We ran r²SCAN+rVV10 on P4/nmm LaOBr(001) on Fm-3m Ni(110) (remark: this method missed its lab check) and found that its out-of-plane static dielectric constant of the film material (bulk value) is 11.1 and its bulk electronic dielectric constant of the film material normal to the interface is 4.27.
We ran r²SCAN+rVV10 with HSE06 band edges on P-43m Cu3TaTe4(110) on R-3m RbTmO2(0001) (remark: 4f levels left out) and found that its valence band discontinuity ΔEv (positive if higher in the film) is -0.53 eV and its conduction band discontinuity ΔEc (positive if higher in the film) is -4.02 eV.
We ran HSE06 + SOC on Zn0.25Cd0.75S0.8125Se0.1875/In0.9375Al0.0625P on InP(110) (remark: this method failed a lab check: barrier for electrons) and found that its conduction band discontinuity ΔEc (positive if higher in the second layer) is 0.260 eV.
We ran r²SCAN+rVV10 on Na(110) on a rock salt-type TaN(001) substrate and found that its angle of contact is 0 degrees and its separation between the metal and substrate slabs is 2.36 angstrom.
We ran r²SCAN+rVV10 on a film of cubic NiMnSb(100) on cubic AgSbF6(100) (remark: this method failed a lab check: work of separation) and found that its work of separation is 1.21 J/m^2.
When Cmc21 Ca3Ti2O7(100) on I-42d CaGeN2(001) is calculated with r²SCAN+rVV10, the work of separation is 2.13 J/m^2, the shortest interatomic distance across the interface is 1.90 angstrom and the interfacial dipole is -1.54 eV.
When cubic CdS(110) on tetragonal InGaP2(100) [zincblende (110)], fit 3 is calculated with r²SCAN+rVV10 with dielectric-dependent hybrid r²SCAN band edges (remark: this method missed its lab check), the valence band discontinuity ΔEv (positive if higher in the film) is -1.39 eV and the conduction band discontinuity ΔEc (positive if higher in the film) is -0.69 eV.
When CaAu5 in contact with 6H-SiC(0001) is calculated with r²SCAN with HSE06 band edges (remark: this method failed its lab check), the electron injection barrier is 1.68 eV and the hole injection barrier is 1.23 eV.
When Fm-3m Pt(111) on Pmc21 AlInN2(010) [wurtzite (10-10)] is calculated with r²SCAN+rVV10, the shortest interatomic distance across the interface is 2.10 angstrom and the interfacial dipole is 1.25 eV.
We ran r²SCAN+rVV10 with HSE06 band edges on cubic SiGe(110) on TiO2(112) [I41/amd] and found that its valence band discontinuity ΔEv (positive if higher in the film) is 3.31 eV and its conduction band discontinuity ΔEc (positive if higher in the film) is 0.72 eV.
We ran r²SCAN+rVV10 with HSE06 band edges on a NaCl-type TbTe(100)/trigonal HfS2(0001) Schottky contact (remark: this method failed a lab check: a barrier's change between two metals on one substrate; 4f levels left out) and found that its electron injection barrier is 0.25 eV and its hole injection barrier is 1.60 eV.
We ran r²SCAN+rVV10 on a film of monoclinic Cu2SiSe3(010) on rhombohedral SrCN2(01-12) and found that its work of separation is 0.96 J/m^2, its shortest interatomic distance across the interface is 1.86 angstrom and its interfacial dipole is 3.07 eV.
We ran r2SCAN on crystalline Mo3W on amorphous Al2O3 with 7 O/nm² between them (remark: a learned potential made the glass; this method failed its lab check) and found that its Φm,eff is 5.067 eV.
When IrTe2 in contact with c-BN(110) is calculated with r2SCAN, the interface energy per unit area is 3.11 J/m^2.
When Al0.625Ga0.375N/Al0.4375Ga0.5625N on GaN(0001) is calculated with HSE06 + SOC (remark: this method failed a lab check: barrier for holes), the valence band discontinuity ΔEv (positive if higher in the first layer) is -0.055 eV.
We ran r²SCAN+rVV10 with HSE06 band edges on orthorhombic CsS(011) on orthorhombic Ca2SiO4(010) and found that its valence band discontinuity ΔEv (positive if higher in the film) is 2.03 eV and its conduction band discontinuity ΔEc (positive if higher in the film) is -1.19 eV.
We ran r²SCAN+rVV10 on TiN(001) on a Ti-terminated Ti2SnC(0001) substrate and found that its work of separation is 2.99 J/m^2, its work of adhesion (capped at twice the metal surface energy) is 2.99 J/m^2 and its separation between the metal and substrate slabs is 2.12 angstrom.
We ran r²SCAN+rVV10 with HSE06 band edges on Fm-3m TaN(100) on P63mc CdSe(10-10) (remark: this method failed a lab check: a barrier's change between two metals on one substrate) and found that its electron injection barrier is 0.16 eV and its hole injection barrier is 1.30 eV.
We ran r2SCAN on YAs in contact with ZnTe(110) and found that its interface energy per unit area is 0.26 J/m^2.
We ran r2SCAN on F interstitial at the B-type NiSi2(111)/Si(111) interface (2D concentration of 1.95×10¹⁴ atoms per cm²) (remark: another sort of site lies lower; an idealized interface; this method failed its lab check) and found that its E(impurity at interface) − E(impurity in bulk Si) is -0.76 eV, its impurity segregation energy (interface minus bulk NiSi2) is -2.14 eV, its energy to move the dopant from the silicon interior to the NiSi2 interior is 1.38 eV and its n-SBH shift relative to the undoped interface is -0.53 eV.
We ran r²SCAN+rVV10 with HSE06 band edges on a cubic LaPd3(100)/cubic TbNiSb(100) Schottky contact (remark: this method failed a lab check: a barrier's change between two metals on one substrate; 4f levels left out) and found that its electron injection barrier is 0.26 eV and its hole injection barrier is 0.19 eV.
We ran HSE06 on Na as an interstitial at the interface of SiO2 on Si(001), model with a dimer (1.69×10¹⁴ per cm²) (remark: an idealized interface; this method failed its lab check) and found that its E(impurity at interface) − E(impurity in bulk Si) is -2.88 eV.
When Li(110) on a Ti-terminated Ti5Si3(10−11) substrate is calculated with r²SCAN+rVV10, the work of separation is 1.84 J/m^2, the work of adhesion (capped at twice the metal surface energy) is 1.10 J/m^2, the angle of contact is 0 degrees and the separation between the metal and substrate slabs is 1.69 angstrom.
When P63/mmc MoS2(0001) on P63/mmc AgAlO2(10-10) is calculated with r²SCAN+rVV10, the work of separation is 0.42 J/m^2, the shortest interatomic distance across the interface is 2.99 angstrom and the interfacial dipole is 0.05 eV.